crystal  space group  system  method  remark  result
the aqueous cleavage of the Si-N bond of Si(NH2)2(OH)-NH2 (a cluster model of silicon nitride) by HF2⁻ with NH4⁺  -  3 further explicit waters, etchant at 1 mol/L, its parts already together, associative path  r²SCAN-D4/SMD//B3LYP-D4  this method missed its lab check; ωB97M-V's Si-N barriers are far below those from measured etch rates  Gibbs free energy barrier at 25 °C (largest rise from the reactants or any preceding minimum, including off-path minima) 25.5 kJ mol⁻¹; log₁₀(k<sub>TST</sub>/s⁻¹) per bond (25 °C, [preassociated etchant] = 1 M) 8.3
initially clean Si(100)-p(2×2) with buckled dimers after adsorption of 5.1 I atoms per nm²  -  reaction 1/2 I2(g) → I(surface), 1.18 nm² cell  RPBE//r²SCAN+rVV10  r2SCAN+rVV10 missed its lab check on metals  mean differential reaction energy over the range from zero to this coverage -1.42 eV; mean ΔE<sub>rxn</sub> from 3.4 nm⁻² up to this coverage -1.24 eV
acac-covered Pt(111)  -  1.29 nm² cell, acac: acetylacetonate  rev-vdW-DF2  not checked against measurements; at best metastable in rev-vdW-DF2; a forced packing, past saturation  adlayer formation energy per adsorbate at 7.0 nm⁻², from CH<sub>4</sub>(g), H<sub>2</sub>O(g) and H<sub>2</sub>(g) 6.28 eV
atomic F on the N-terminated ε-TaN(10-11) surface  -  the most weakly bound atom of an adsorbed layer of 4.8 F atoms/nm² (4 per cell), with the others left on the surface, most stable site  rev-vdW-DF2  -  F local vibrational mode (LVM) frequency, lowest of three, host frozen 191 cm-1; ν<sub>mid</sub>(F) (middle of 3 modes, fixed host) 363 cm-1; F local vibrational mode (LVM) frequency, highest of three, host frozen 432 cm-1
C_Si near the 4H-SiC(0001)/Al<sub>2</sub>O<sub>3</sub> interface  -  1.0 Å into the 4H-SiC from interface 1, the Si face, (0001), of 4H-SiC against Al2O3, at a site bonded to 3 C + 1 O  HISS  one site in one model; includes a wider rearrangement of the stack; the same calculation in HSE06 missed its lab check  effective correlation energy U for defect charge q = +1 -0.42 eV; effective correlation energy U for defect charge q = 0 3.98 eV
hexagonal La2O3  P-3m1  Hf on La's site next to Hf on La's site, in its lowest form at each charge  HSE06  depends on the cell's size; not checked against measurements  minimum principal component of the elastic dipole tensor, charge state -2, Fermi level at the valence band maximum (positive for expansion) -3.3 eV; intermediate principal value of the elastic dipole tensor (positive = expansive) for charge state -2, Fermi level at the VBM 3.6 eV; most positive principal value of the elastic dipole tensor for charge state -2, Fermi level pinned at the VBM (positive for an expansive defect) 8.5 eV
Ge  -  carbon–bismuth complex (C<sub>Ge</sub>–Bi<sub>Ge</sub>), at the measured lattice, charge 0, spin 1/2, about C3v symmetry, nucleus: Ge with 4 Ge at 2.45 Å, 10.5 Å from the atom with the most spin, mean of 3 alike  r²SCAN on HSE06 geometries  the isotropic part lacks core polarization  a<sub>iso</sub>(⁷³Ge) -7.53 MHz; ⁷³Ge anisotropic hf coupling A<sub>aniso</sub> (A∥ = A<sub>iso</sub> + 2A_aniso) -0.27 MHz
monoclinic (P21/c) HfO2 with Ba on 6.25% of the cation sites and Nb on 12.5% of the cation sites  -  stress-free, one quasi-random Hf26Nb4Ba2O64 cell  r²SCAN+rVV10  not checked against measurements  B<sub>H</sub> 162 GPa; G<sub>VRH</sub> 85 GPa
pristine Ru(0001) slab  -  band of the antisymmetric deformation of CH3 bonded to N (mixed with the umbrella of CH3 bonded to N; the higher in wavenumber of 2 such; 2 modes per cell) at the reacting site before the step NMe2* → NMe* + CH3* (earlier: NMe2 is adsorbed alone), 1.0 nm² cell  PBEsol  such values missed their lab check in r2SCAN+rVV10  ω<sub>harm</sub> (intensity-weighted mean) 1430 cm-1
a-SiC:H (42 at.% H, Si<sub>40</sub>C<sub>44</sub>H<sub>60</sub>)  -  reaction Si-CH3 + H2S → Si-SH + CH4 of one molecule with one Si-CH3 bond, at one 1.89 Å bond picked for a low product, with the attacked Si bonded to 4 C, and the leaving C to 3 H and 1 Si at angles of 104°, 109° and 122° to the bond  rev-vdW-DF2 on r²SCAN+rVV10 geometries  the same calculation in r2SCAN+rVV10 missed its lab check on reaction energies; the glass is a bond-switching model  E(reacted glass) + E(gas-phase by-product) − E(pristine glass) − E(gas-phase reactant) -0.94 eV
H at an O vacancy near the interface of SiO<sub>2</sub> with Si-strained Si<sub>0.75</sub>Ge<sub>0.25</sub>(001)  -  0.4 Å into the amorphous SiO2 from interface 1  r2SCAN  one site in one model; not checked against measurements  energy required to remove the H atom to a free neutral atom at fixed defect charge +1 4.58 eV; E<sub>bind</sub>(H) (relative to the isolated atom, ε<sub>F</sub> at the VBM of Si<sub>0.75</sub>Ge<sub>0.25</sub>, positive if exothermic) 1.68 eV
wurtzite Al<sub>0.67</sub>Sc<sub>0.33</sub>N(0001) film sandwiched between two W(110) electrodes under short-circuit boundary conditions  -  8 cation planes thick, ordered alloy with zigzag chains of the rarer cation, bcc W strained to fit the film, abrupt single-domain model, with 1/3 N removed for each outermost cation at its top interface  LDA on r²SCAN+rVV10 geometries  not checked against measurements; such voltages were far off in lab checks, mostly with the wrong sign  built-in voltage V<sub>bi</sub> (top minus bottom electron barrier, D = 0) -0.17 V
RuAl intermetallic  Pm-3m, No. 221  randomly distributed substitutional F on Ru sites, 6.1 per 100 lattice sites, or 12% of the Ru sites  PBEsol  many defects may have changed form on relaxing; not fully relaxed  root mean square deviation (RMSD) of atomic positions from the lattice sites 0.28 angstrom; peak principal strain w.r.t. the perfect crystal of equal volume, any cell, error up to 2 percentage points 0.2 %
cyclo[CCH<sub>2</sub>CHCHCHCHCH<sub>2</sub>CH] on Al/Cu-terminated (101)-oriented theta-CuAl<sub>2</sub>  -  -  rev-vdW-DF2  the surface itself rearranges  net Bader charge of the adsorbate -2.04 e; work function shift on adsorption at 1 adsorbate per 1.41 nm² -0.46 eV; highest-frequency harmonic mode of the adsorbate 2988 cm-1
amorphous In-Ga-Zn oxide (In:Ga:Zn = 2:1:3)  -  O atom (bonded to 1 In and 3 Zn at 1.97 to 2.28 Å), defect-free, quenched sample 5  HSE06 on r²SCAN geometries  such values missed their lab check; a learned potential made the glass  C_Q(¹⁷O) -1.25 MHz
regular Si atom (as a self-trapping site) near the interface of HfO2/SiO2 on Si0.75Ge0.25(001) strained to Si  -  2.4 Å into the amorphous SiO2 from interface 4, the lower (001) face of Si0.75Ge0.25 against SiO2, at a site bonded to 4 O, Fermi level at the VBM of Si0.75Ge0.25  HSE06  one site in one model; not checked against measurements  formation energy referenced to the neutral as-built site, charge state 0 0.00 eV
amorphous Ga-Zn oxide (Ga:Zn = 2:1)  -  O atom (bonded to 2 Ga and 1 Zn at 1.83 to 1.95 Å) (the lower in coupling of 2 such), defect-free, quenched sample 5  HSE06 on r²SCAN geometries  such values missed their lab check; a learned potential made the glass  C_Q(¹⁷O) -4.54 MHz
gaseous PF2Cl  -  name: chlorodifluorophosphine  binary-encounter-Bethe (BEB) theory on G0W0 levels//ωB97X-D3(BJ)  not checked against measurements  total EI cross section (12 eV) 0.0508 Å²; total EI cross section (15 eV) 0.648 Å²; total EI cross section (20 eV) 2.11 Å²; total EI cross section (30 eV) 4.74 Å²; total EI cross section (50 eV) 7.23 Å²; total EI cross section (70 eV) 8.01 Å²
monoclinic Hf<sub>0.5</sub>Zr<sub>0.5</sub>O<sub>2</sub>, space group P21/c, doped with magnesium (6.25% of cation sites) and containing 3.12% compensating oxygen vacancies  -  clamped to the polar phase's (001) plane at 0% biaxial strain, in its own lowest orientation, one quasi-random Hf15Zr15Mg2O62 cell  LDA  not checked against measurements  film energy relative to the polar orthorhombic phase (Pca2_1) film -36.7 meV per formula unit
pristine (0001) facet of Co  -  ordered monolayer of the alkyne C8H6 (R-C≡CH → RCC* + ½ H2, R = phenyl)  BEEF-vdW on rev-vdW-DF2 geometries  this kind of calculation missed its lab check  most stable coverage by energy per molecule (among 3.17, 3.81 and 4.76) 3.81 molecules/nm²
hafnon (HfSiO<sub>4</sub>)  -  hydrogen–yttrium complex (H<sub>i</sub>–Y<sub>Hf</sub>), in its lowest form at each charge  r2SCAN  the pair may not be bound; not checked against measurements  (0/2-) level relative to the valence band maximum 4.23 eV; pressure coefficient of the energy separation from the VBM up to the (0/-2) level 8 meV/GPa; pressure coefficient of the energy separation from the (0/-2) level up to the CBM 17 meV/GPa
β-Si3N4(0001) with 6.0 NH2 and 6.0 NH per nm²  -  band of the bend of NH bonded to two Si (mixed with the wag of NH2 bonded to Si; the lower in wavenumber of 2 such; one mode per cell) at the reacting site after the step N-H* + MoCl5 → N-MoCl4* + HCl, 1.5 nm² cell  r²SCAN+rVV10  not checked against measurements; other bonds also changed, which the equation doesn't show; the product may have lower forms; less sure, as it couples to atoms that were held  infrared intensity per cell for polarization perpendicular to the surface 1.9 km/mol
α-cristobalite SiO<sub>2</sub>(101) surface with 4.9 single silanol groups/nm²  -  reaction O-TaCl2(OH)2* + H2O → O-TaCl(OH)3* + HCl (co-reactant's ligand exchange; following O-H* + TaCl5 → O-TaCl4* + HCl and then O-TaCl4* + H2O → O-TaCl3(OH)* + HCl and then O-TaCl3(OH)* + H2O → O-TaCl2(OH)2* + HCl; the grafted Ta is bonded to one O and one OH of the surface), 1.63 nm² cell  r²SCAN+rVV10  the saddle may be that of another motion  surface-normal dipole of the simulation cell at the TS minus that of the surface before reaction (positive outwards) 0.05 e Å
isolated slab with 6 metal-atom layers built from bulk ferroelectric Pca21 Hf<sub>0.5</sub>Zr<sub>0.5</sub>O<sub>2</sub> in the (100) orientation  -  polar axis c, Hf and Zr in alternate planes, 1×2 cell, bare, doped with 1 Y for Hf and 1 interstitial H per 51 Å² cell, dopants in the outermost cation layer at the face with the lower vacuum level before doping  r²SCAN+rVV10  not checked against measurements; the doped film is only metastable  mean effective co-ordination number of yttrium 4.2; mean Y–ligand bond length 2.183 angstrom; average Bader effective charge of Y 2.24 e; shortest Y–H distance 3.01 angstrom; average bond vector change in regions remote from the dopants 0.00 angstrom
bare alpha-Al<sub>2</sub>O<sub>3</sub> (0001)  -  Co atom (bonded to 5 C and Co) of intact adsorbed dicobalt hexacarbonyl tert-butylacetylene, coverage 0.73 per nm²  HSE06 ΔSCF on r²SCAN+rVV10 geometries  not checked against measurements; a bond of the surface opens; less sure for a transition metal in a compound  core-level Co 2p3/2 binding-energy shift (relative to Co bonded to 5 C and Co in gaseous CCTBA) -0.02 eV
amorphous HfO<sub>2</sub> surface at a coverage of 6.7 OH per nm²  -  Hf atom (in C7H11HfN; bonded to N and 5 C, and to 3 O of the surface) of the adsorbed product of the step O-H* + O-Hf(C5H5)(NMe2)2* → (O)2Hf(C5H5)(NMe2)* + HNMe2 (earlier: HfCp(NMe2)3 binds at O-H and loses NMe2 as HNMe2), coverage 0.84 per nm²  PBEsol ΔSCF on r²SCAN+rVV10 geometries  its lab check passed, but had no case like this; one small patch, and a learned potential made the glass; the product may have lower forms; less sure for a transition metal in a compound  hafnium 4f7/2 core-electron binding energy shift (ΔCEBE) from the same level in the substrate 0.07 eV
one Pd dopant at a first-layer Al lattice site of the Al(111) slab  -  -  BEEF-vdW on rescaled rev-vdW-DF2 geometries  the same calculation in rev-vdW-DF2 missed its lab check on pure metals  formation energy of substitutional Pd on the Al site (referenced to the elemental solids) -1.46 eV; E<sub>seg</sub> (vs. equivalent site 4.7 Å deep, negative when this site is preferred) -0.06 eV
a-InGaO (In:Ga = 1:5)  -  O atom (bonded to 3 Ga; 3.32 Å from the defect) at interstitial H (charge -1; as a hydroxyl; nearest metals Ga at 2.4 Å, Ga at 2.5 Å, Ga at 2.5 Å, Ga at 2.7 Å and Ga at 2.8 Å)  r2SCAN  such values missed their lab check; a learned potential made the glass; metals trap two of the electrons, and in HSE06 such forms are almost never as stable as charge +1  C_Q(¹⁷O) 4.88 MHz; quadrupole asymmetry parameter η 0.35
initially unpassivated tungsten (110) surface with bromine adsorbed to an areal density of 14.2 atoms/nm²  -  reaction Br(g) → Br(surface), 0.85 nm² cell  rev-vdW-DF2//r²SCAN+rVV10  r2SCAN+rVV10 missed its lab check; a rebuilt layer, which a real surface needn't reach  mean differential reaction energy over the range from zero to this coverage -2.71 eV
monoclinic ZrO<sub>2</sub>  P2<sub>1</sub>/c, No. 14  chlorine–calcium complex (Cl<sub>O</sub>–Ca<sub>Zr</sub>), charge 0, spin 1/2, on the O site with 3 Zr at a mean 2.09 Å, about C1 symmetry, nucleus: O with 3 Zr at 2.06 to 2.18 Å, 2.44 Å from the atom with the most spin  DD-PBE0 on HSE06 geometries  this charge is never the stable one  ¹⁷O A<sub>iso</sub> -22.2 MHz; uniaxial hyperfine constant b of the oxygen-17 nucleus (A∥ = a + 2b) -15.9 MHz; integrated spin magnetization in the atom's Voronoi volume 0.092 electrons
the second transition state in the aqueous cleavage of the Mo-O bond of MoO2(OH)-OMoO2OH (a cluster model of MoO3) by H2SO4  -  3 further explicit waters, etchant at 1 mol/L, its parts already together, a path on which the metal first binds the new group; at this point: H transfer  B3LYP-D4/C-PCM  -  internuclear distance of the scissile Mo–O bond to the leaving group 2.261 angstrom; imaginary-mode frequency ν<sub>i</sub> (magnitude) 950 cm-1
protonolysis reaction In(OH)Cl<sub>2</sub>(g) + H<sub>2</sub>O(g) → In(OH)<sub>2</sub>Cl(g) + HCl(g)  -  -  collision-limit rate theory on r²SCAN-D4//ωB97X-D3(BJ)  the same calculation in ωB97M-V missed its lab check on rates; no saddle was found, and the real rate may be far lower  upper bound on log10(k<sub>∞</sub>/cm³ molecule⁻¹ s⁻¹) at 100 °C -20.8; upper bound on log10(k<sub>∞</sub>/cm³ molecule⁻¹ s⁻¹) at 200 °C -18.4; upper bound on log10(k<sub>∞</sub>/cm³ molecule⁻¹ s⁻¹) at 300 °C -16.8; upper bound on log10(k<sub>∞</sub>/cm³ molecule⁻¹ s⁻¹) at 400 °C -15.7